SCAN run on Sb2SeO6 (space group Ccce, no. 68) finished: calculated band gap = 1.89 eV
HSEsol run on SnHfS2Se2, ultrathin sheet (remark: doubtful: so small a gap may close between the k-points) finished: calculated band gap = 0.06 eV
SCAN run on rock-salt strontium monoxide, +1% biaxial strain in the (110) plane finished: calculated band gap = 3.77 eV; vs lab value: unstrained SrO (Fm-3m): band gap = 5.77 eV
r2SCAN run on CuCdAlS3 (space group Cm) finished: calculated band gap = 1.09 eV
HSE06 run on FePt2Ni6 (space group C2/m, no. 12) finished: calculated band gap = 0.00 eV
r2SCAN run on TiMnSe4 (space group C2/m) finished: calculated band gap = 0.00 eV
HSE06 run on SmCsSe2 (space group R-3m, no. 166) finished: calculated band gap = 0.00 eV
rSCAN run on C3Si (space group Pmma), +4.5% biaxial strain in the (001) plane, other dimensions held finished: calculated band gap = 1.01 eV
r2SCAN0 run on TlMgSbBr6 (space group P-31m, no. 162) finished: calculated band gap = 2.93 eV
TPSS run on Ta2WS2Se4 (space group P3m1) finished: calculated band gap = 0.00 eV
N12-SX run on SbPOCl8 (space group Pnma, no. 62), at 1.5 GPa finished: calculated band gap = 3.34 eV
HSE06 run on Li2AgAsSeS3 (space group Cm, no. 8) finished: calculated band gap = 2.45 eV
HSE06+D3 run on C2N2Se (space group Cmce, no. 64) finished: calculated band gap = 4.97 eV
HSE06 run on Mn2CrSiS6 (space group R3, no. 146) finished: calculated band gap = 0.00 eV
PBEsol run on LiBGeO4 (space group I-4, no. 82), +1% biaxial strain in the (110) plane finished: calculated band gap = 4.57 eV
PBEsol+SOC run on NaNi2Ga (space group P63/mmc) finished: calculated band gap = 0.00 eV
PBE0 run on In6PAs5 (space group R3, no. 146) finished: calculated band gap = 1.16 eV
HSE06 run on MnRuP (space group P-62m, no. 189) (remark: not the ground state) finished: calculated band gap = 0.00 eV
PBEsol+DMFT run on full-Heusler FeCo2Ge, +2% biaxial strain in the (001) plane, other dimensions held finished: calculated band gap = 0.00 eV
DD-RSH-CAM run on RaMgAsH (space group P3m1, no. 156) finished: calculated band gap = 2.64 eV
PBEsol+U run on CsCrS2O8 (space group P-3, no. 147) finished: calculated band gap = 2.85 eV
r2SCAN+SOC run on LaY2O4 (space group Cmcm) finished: calculated band gap = 0.00 eV
r2SCAN run on MnFe4Pt3 (space group Pm), +2% biaxial strain in the (001) plane, other dimensions held finished: calculated band gap = 0.00 eV
TASK run on HgSe (mercury(II) selenide) (space group I-43m, no. 217) (remark: doubtful: the gap is so narrow that the bands may be crossed or inverted) finished: calculated band gap = 0.14 eV; vs lab value: HgSe (F-43m): band gap = 0.0 eV (zero-gap material)
GFN1-xTB (tight binding) run on W3SeS (space group Cmcm, no. 63) finished: calculated band gap = 0.00 eV
MS1 run on Pb4SSe2Te (space group F222, no. 22), +3% biaxial strain in the (110) plane (remark: doubtful: the gap is so narrow that the bands may be crossed or inverted) finished: calculated band gap = 0.14 eV
HSE12s run on Sc6IrCo5 (space group Cmmm), +4.5% uniaxial strain along [001] finished: calculated band gap = 0.00 eV
LAK run on TiHfN2 (space group R-3m, no. 166), at 4 GPa finished: calculated band gap = 0.00 eV
rMS-RPBEl run on Ac2SiI2 (space group P-3m1, no. 164), -1% biaxial strain in the (0001) plane finished: calculated band gap = 0.40 eV
rMS-RPBEl run on Ta2Nb2VC5 (space group R3m, no. 160), +1.5% biaxial strain in the (0001) plane finished: calculated band gap = 0.00 eV
HSE06 run on Ga2As2Se3Te3 (space group P2/m, no. 10), -1% uniaxial strain along [010] finished: calculated band gap = 0.00 eV
GW (G0W0 from r2SCAN) run on CsCrSO6 (space group P312, no. 149) finished: calculated band gap = 1.69 eV